Simulation summary

sapphire (Al$_2$O$_3$), interstitial N (N$_{\mathrm{i}}$), charge +1, spin 1, about C1 symmetry, nucleus: N with 1 O at 1.26 Å and 2 Al at 1.90 to 2.15 Å, part of the defect and with the most spin by r2SCAN on HSE06 geometries (remark: a lower, rearranged state exists; the ground state is unsure; in a test radical the isotropic part was over 25% off the all-electron value) => isotropic ¹⁴N hyperfine coupling a 34.0 MHz, axial ¹⁴N hyperfine coupling b (A∥ = a + 2b) -17.6 MHz
beta-N$_4$Si$_3$ (P6$_3$/m), vacant N site (Va$_{\mathrm{N}}$), charge 0, spin 1/2, on the N site with 3 Si at a mean 1.73 Å, about Cs symmetry, nucleus: N with 3 Si at 1.73 Å, 4.37 Å from the atom with the most spin, mean of 2 alike by PBEsol on HSE06 geometries => isotropic ¹⁴N hyperfine coupling a 2.57 MHz, axial ¹⁴N hyperfine coupling b (A∥ = a + 2b) 0.28 MHz, quadrupole coupling eQVzz/h of ¹⁴N -2.18 MHz, net spin on the atom (in its Voronoi cell) 0.006 electrons
Si2N2O (Cmc21), vacancy of O next to a vacancy of Si, charge -1, spin 1/2, about C1 symmetry, nucleus: N with 3 Si at 1.71 to 1.76 Å, 2.66 Å from the atom with the most spin by HSE06 => isotropic ¹⁴N hyperfine coupling a 7.88 MHz, axial ¹⁴N hyperfine coupling b (A∥ = a + 2b) 2.43 MHz, quadrupole coupling eQVzz/h of ¹⁴N -2.20 MHz, field-gradient asymmetry η 0.08, net spin on the atom (in its Voronoi cell) 0.041 electrons, net s spin on the atom (in its PAW sphere) 0.003 electrons
wurtzite GaN, N-N pair (N$_{\mathrm{i}}$–N$_{\mathrm{i}}$), charge +1, spin 1/2, about C1 symmetry, nucleus: N with 1 N at 1.40 Å and 3 Ga at 1.94 to 2.01 Å, 1.4 Å from the atom with the most spin by PBEsol on HSE06 geometries => isotropic ¹⁴N hyperfine coupling a -0.71 MHz, axial ¹⁴N hyperfine coupling b (A∥ = a + 2b) 2.43 MHz, quadrupole coupling eQVzz/h of ¹⁴N 3.98 MHz, net spin on the atom (in its Voronoi cell) 0.044 electrons
wurtzite AlN, substitutional Si impurity at the N site (Si$_{\mathrm{N}}$), charge +2, spin 3/2, about C3v symmetry, nucleus: N with 4 Al at 1.86 to 1.91 Å, 2.94 Å from the atom with the most spin, mean of 3 alike by HSE06 => isotropic ¹⁴N hyperfine coupling a 5.83 MHz, axial ¹⁴N hyperfine coupling b (A∥ = a + 2b) 1.84 MHz, quadrupole coupling eQVzz/h of ¹⁴N -0.29 MHz, field-gradient asymmetry η 0.32, net spin on the atom (in its Voronoi cell) 0.104 electrons, net s spin on the atom (in its PAW sphere) 0.007 electrons
zinc-blende BN, vacant B site (Va$_{\mathrm{B}}$), charge -1, spin 1, about Cs symmetry, nucleus: N with 4 B at 1.56 to 1.58 Å, 2.44 Å from the atom with the most spin, mean of 2 alike by HSE06 => isotropic ¹⁴N hyperfine coupling a 3.47 MHz, axial ¹⁴N hyperfine coupling b (A∥ = a + 2b) 1.19 MHz, quadrupole coupling eQVzz/h of ¹⁴N 0.12 MHz, field-gradient asymmetry η 0.11, net spin on the atom (in its Voronoi cell) 0.036 electrons, net s spin on the atom (in its PAW sphere) 0.003 electrons
monoclinic HfO$_2$ (P2$_1$/c), N-H pair (N$_{\mathrm{O}}$–H$_{\mathrm{i}}$), charge +1, spin 1/2, on the O site with 3 Hf at a mean 2.08 Å, about C1 symmetry, nucleus: N with 1 H at 1.03 Å and 3 Hf at 2.17 to 2.50 Å, part of the defect and with the most spin by r2SCAN on HSE06 geometries (remark: this charge is never the stable one; in a test radical the isotropic part was over 25% off the all-electron value) => isotropic ¹⁴N hyperfine coupling a 45.5 MHz, axial ¹⁴N hyperfine coupling b (A∥ = a + 2b) 35.8 MHz
3C-CSi, N-vacancy pair (N$_{\mathrm{C}}$–Va$_{\mathrm{Si}}$), 3C polytype, charge 0, spin 3/2, about C3v symmetry, nucleus: N with 3 Si at 1.78 Å, part of the defect, 3.45 Å from the atom with the most spin by r2SCAN on HSE06 geometries (remark: a state with opposed spins is lower; not HSE06's ground state; in a test radical the isotropic part was over 25% off the all-electron value) => isotropic ¹⁴N hyperfine coupling a 4.14 MHz, axial ¹⁴N hyperfine coupling b (A∥ = a + 2b) 1.19 MHz